Computed values

LDA run on wurtzite AlN with Zn on 8.33% of the cation sites and Hf on 8.33% of the cation sites, stress-free, one quasi-random Al40Zn4Hf4N48 cell (remark: the same calculation in r2SCAN+rVV10 missed its lab check) finished: squared thickness-mode coupling factor k_t² = 10.3 %
r2SCAN run on amorphous InGaZnO4, Zn atom (bonded to 4 O; 3.80 Å from the defect) at an O vacancy (charge +2; the missing O was bonded to 2 Ga and 1 Zn; nearest metals Ga at 2.3 Å, Zn at 2.4 Å, Ga at 2.4 Å, Ga at 3.1 Å and In at 3.5 Å) (remark: such values missed their lab check; a learned potential made the glass; the sign means little, as η is near 1) finished: C_Q (e²qQ/h) of ⁶⁷Zn = 24.3 MHz, quadrupolar asymmetry = 0.97